When Zr₂PdPtIn₄ in P4/mmm, No. 123 is calculated with r²SCAN+SOC (remark: doubtful: it includes the strain energy of another functional's geometry), the energy relative to the composition-weighted average of ZrPdIn₂ and ZrPtIn₂ in their P4/mmm forms is -7.812 meV per atom.